B3LYP-D4/C-PCM gives the first transition state in the aqueous cleavage of the Ge-H bond of GeH(GeH3)(OH)-H (a cluster model of germanium) by OH⁻ (3 further explicit waters, etchant at 1 mol/L, associative path; at this point: Ge-O forms and H transfer) a Ge-H distance (bond to the leaving group) of 1.541 Å, a magnitude of the imaginary frequency of 844 cm-1, a Ge-O distance (forming bond) of 2.678 Å and an angle between the forming bond and the bond to the leaving group of 78 degrees. r2SCAN gives an O atom (bonded to 2 In and 1 Zn; 2.74 Å from the defect) at an O vacancy holding two H (charge 0; as two H on metals; the missing O was bonded to 2 Ga and 1 Zn; nearest metals Ga at 1.7 Å, Zn at 2.0 Å, Ga at 2.0 Å, Ga at 3.1 Å and In at 3.4 Å) in amorphous oxide with a metal composition of In:Ga:Zn = 1:3:2 (remark: not checked against measurements; a learned potential made the glass; with the core hole its sign may differ) an initial-state O 1s binding-energy shift (relative to its element's mean in the defect-free film) of -0.98 eV and an initial-state O 1s binding-energy shift (relative to the same atom without the defect) of -0.03 eV. r2SCAN + spin-orbit coupling gives Ni2HfSb (P63/mmc) (r2SCAN structure) a ballistic conductance per area (across the (0001) plane) of 0.289 ×10¹⁵ S/m², a ballistic conductance per area (across the (10-10) plane) of 0.557 ×10¹⁵ S/m², a ballistic conductance per area (across the (11-20) plane) of 0.561 ×10¹⁵ S/m² and a ballistic conductance per area (across the (10-11) plane) of 0.523 ×10¹⁵ S/m². r2SCAN+rVV10 predicts that one He atom in amorphous organosilicate dielectric (SiCOH) containing one -CH3 group per silicon atom (simulated as Si22C22O33H66) (at one cell's lowest site, centred 2.73 Å from the nearest atom of the undisturbed glass, closest contact He to H 2.74 Å) (remark: not checked against measurements; the glass is a bond-switching model) has a solution energy (from the free gas, negative if bound) of -0.03 eV and a zero-point correction to the solution energy of 0.01 eV. transition-state theory on ωB97M-V//r2SCAN+rVV10 predicts that the reaction Ru(CO)3(tmm·H)* + H2 → RuH(CO)3(tmm·H)* + H* (with that H on an atom that held the fragment) on β-Si3N4(0001) with 6.0 OH and 6.0 NH per nm², carrying the product of O-H* + Ru(tmm)(CO)3 → O-Ru(CO)3(tmm·H)* (1.50 nm² cell, gas at 10 Pa) (remark: not checked against measurements; the slab has a lower form; with estimated vibrations) has a log10 of the rate constant of the reaction from the adsorbed state in s⁻¹ (250 °C) of 5.0. RPBE//rev-vdW-DF2 gives Al–F bond cleavage in Al(N(CH3)2)F2* yielding Al(N(CH3)2)F* and F* on the Al/Ir termination of IrAl(110) (remark: this method puts whole depositions too far uphill) a reaction energy (each species adsorbed separately) of 0.59 eV. r2SCAN predicts that an O atom (bonded to 2 In and 2 Zn; 3.35 Å from the defect) at interstitial H (charge -1; as H on metal; nearest metals Ga at 1.6 Å, Ga at 2.0 Å, Zn at 2.6 Å, Zn at 3.1 Å and In at 3.3 Å) in amorphous oxide with a metal composition of In:Ga:Zn = 2:1:3 (remark: not checked against measurements; a learned potential made the glass; usually not the lowest form at this charge; without the cell's charged background, about 0.2 eV higher per unit of positive charge; with the core hole its sign may differ) has an initial-state O 1s binding-energy shift (relative to its element's mean in the defect-free film) of -0.06 eV and an initial-state O 1s binding-energy shift (relative to the same atom without the defect) of 0.16 eV. r2SCAN+rVV10 gives monoclinic (P21/c) HfO2 with Sc on 12.5% of the cation sites and compensating vacancies on 3.12% of the O sites (stress-free, one quasi-random Hf28Sc4O62 cell) (remark: not checked against measurements) a Hill bulk modulus of 196 GPa and a Hill shear modulus of 96 GPa. transition-state theory on optB88-vdW//r2SCAN+rVV10 predicts that the reaction triazole* → triazole at a full inhibitor layer of 1,2,4-triazole (bound by triazole + OH* → C2H2N3* + H2O; 2.7 per nm²) on amorphous Al2O3 with 7.2 OH/nm² (1.11 nm² cell) (remark: r2SCAN+rVV10 missed its lab check on layers' densities and losses; one patch of a glass that a learned potential made; the saddle may be that of another motion; the slab has a lower form) has a Arrhenius activation energy of the forward reaction (250 °C) of 0.89 eV, a log10 of the rate constant of the forward reaction in s⁻¹ (250 °C) of 5.1 and a log10 of the reverse rate constant in s⁻¹ (250 °C) of 11.3. HSE06 on r2SCAN geometries gives an In atom (bonded to 5 O at 2.02 to 2.42 Å) in amorphous In-Ga oxide (In:Ga = 1:1) (defect-free, quenched sample 1) (remark: such values missed their lab check, which had only other elements; a learned potential made the glass) a quadrupole coupling C_Q of ¹¹⁵In of 323 MHz. r2SCAN predicts that an H atom (neighbours Zn at 1.84 Å (which has 4 O), In at 2.00 Å (4 O); nearest O at 2.60 and 2.72 Å) at an O vacancy holding one H (charge 0; as H on metal; the missing O was bonded to 2 In and 1 Zn; nearest metals In at 2.3 Å, Zn at 2.5 Å, Zn at 2.6 Å, In at 2.7 Å and In at 2.8 Å) in amorphous In-Zn oxide (In:Zn = 1:5) (remark: not checked against measurements; a learned potential made the glass; the structure isn't a minimum in HSE06; this form is never the stable one in HSE06) has an isotropic ¹H hyperfine coupling of 70.7 MHz, a principal ¹H hyperfine value (smallest in size) of 67.9 MHz, a principal ¹H hyperfine value (middle in size) of 68.9 MHz and a principal ¹H hyperfine value (largest in size) of 75.4 MHz. LDA gives Ti-doped monoclinic Hf0.5Zr0.5O2 (P21/c) with 6.25% of cation sites substituted (clamped to the polar phase's (111) plane at -2% biaxial strain, in its own lowest orientation, one quasi-random Hf15Zr15Ti2O64 cell) (remark: not checked against measurements; the monoclinic phase is strongly distorted) a computed band gap (counting any defect levels) of 3.3 eV.